Calculated properties

formula, space group, system, functional, remark, result, experimental value
Cu2AgAsS4, Pmn21, -, LDA, doubtful: it includes the strain energy of another functional's geometry, formation energy per atom -0.26 eV per atom, -
L12 Pt3V, -, +2% uniaxial strain along [111], PBEsol, -, lowest zone-center optical phonon frequency (negative if imaginary) 105.7 cm⁻¹, -
Sc2SrSnO6, R3, -, PBEsol, -, low-frequency dielectric constant 16.4, -
hexagonal-diamond Ge, P63/mmc, -, r2SCAN, doubtful: the gap is so narrow that the bands may be crossed or inverted, calculated smallest valence-to-conduction band gap at the same k-point 0.097 eV, -
ordered Mg0.25Cd0.75Se0.25Te0.75, P3m1, "+1.5% uniaxial strain along [11-20], other dimensions held", r2SCAN, -, strain energy per atom 1.412 meV/atom; longitudinal stress in uniaxial tension (+) or compression (−) 0.892 GPa, -
ordered Ti0.2Zr0.8S0.6Se1.4, P3m1, -, r2SCAN+D3(BJ), without LO-TO splitting, highest-frequency Γ mode without LO–TO splitting 331 cm⁻¹, -
NaLiSeO4, I-4, -, PBEsol, -, mean atomic volume 15.0 Å3/atom, -
1T-VTe2, P-3m1, +2.25% shear strain between [1-100] and [11-20], PBEsol+DMFT, -, maximum long-time d-shell magnetic moment in the paramagnetic phase 1.090 Bohr magnetons; max. instantaneous d moment 2.156 Bohr magnetons; mass enhancement factor 2.065, -
HgCd2S3, P63mc, -, r2SCANh, -, calculated smallest valence-to-conduction band gap at the same k-point 1.393 eV, -
LiIO3, P63, at 5 GPa, r2SCAN, -, cell parameter a 5.338 angstrom; unit cell dimension c 4.818 angstrom; volumetric mass density 5.079 g/cm3; average nearest-neighbor distance ⟨dNN⟩ 1.855 angstrom; shortest O–neighbor distance in the first coordination shell 1.815 angstrom; maximum first-shell bond length around oxygen 2.051 angstrom, "LiIO3 (P63) at ambient pressure: a = 5.481 Å, density 4.502 g/cm³ (305 K)"
Zn2CdBeTe4, Cm, -, DD-RSH-CAM, -, calculated band gap 2.55 eV, -
AlZn3MgLi, R3m, -, rVV10, doubtful, average DOS within approximately ±0.4 eV of the Fermi level 0.256 states/eV per atom, -
AgScSr2F8, I4/mmm, -, r2SCAN, -, lowest zone-center optical phonon frequency (negative if imaginary) -61.44 cm⁻¹; mean clamped-ion dielectric constant 2.463; orientationally averaged refractive index in the long-wavelength limit 1.569; linear birefringence (e-ray index minus o-ray index) -0.018, -
MgNbTi, Imm2, -, LDA, -, average DOS within approximately ±0.2 eV of the Fermi level 0.687 states/eV per atom; ⟨vF⟩ 3.521 10⁵ m/s, -
Zr3C, Immm, on the lattice of Ti3C, r2SCAN, -, average nearest-neighbor distance ⟨dNN⟩ 2.127 angstrom; ⟨d⟩ from the Zr site to its 2 NNs 2.141 angstrom, -
BaMg2Zn2, Cmmm, -, PBEsol, without LO-TO splitting, highest-frequency Γ mode without LO–TO splitting 212 cm⁻¹, -
CoNb4, Fmmm, -, r2SCAN+rVV10, -, average DOS within approximately ±0.2 eV of the Fermi level 1.125 states/eV per atom, -
NbVPd8, Cmmm, -, r2SCAN, without LO-TO splitting, highest-frequency Γ mode without LO–TO splitting 251 cm⁻¹, -
CoCsS2, Immm, -1.2% uniaxial strain along [001], PBEsol, -, mean atomic volume 25.6 Å3/atom, -
PbSnGe4, Imm2, -, LDA, -, average DOS within approximately ±0.2 eV of the Fermi level 0.155 states/eV per atom, -
MgRb2SiTe4, I-42m, -, HSE06, -, lowest zone-center optical phonon frequency (negative if imaginary) 44.83 cm⁻¹, -
Ni2Au4Ti2B, I4/mmm, -, PBEsol, -, lowest zone-center optical phonon frequency (negative if imaginary) -60.52 cm⁻¹, -
Li2RbSbBr6, R-3, +0.8% biaxial strain in the (0001) plane, PET-MAD-S 1.6 (machine-learned potential), -, lowest zone-center optical phonon frequency (negative if imaginary) 37.68 cm⁻¹, -
Ti4CuC2Sb, P-6m2, -, HSE06, -, average DOS within approximately ±0.2 eV of the Fermi level 0.534 states/eV per atom, -